Computed values

formula	case	method	remark	core-level Co 2p3/2 binding energy (from the Fermi level, calibrated to one measured line) [eV]
adsorbate-free Co(0001)	surface Co atom (bonded to H and 9 Co, and to Si of the adsorbate; 0.1 Å above the adsorbate-free surface's top heavy atom; one of 6 alike) beside reacted trisilylamine (split into H8NSi3 (on Co) and H (on Co)), surface coverage 1.19 nm⁻²	PBEsol ΔSCF on r²SCAN+rVV10 geometries	its lab check passed, but had no case like this; its calibration, in a metal, may not carry over; other products may be lower; about the mean of a spin-split line	778.38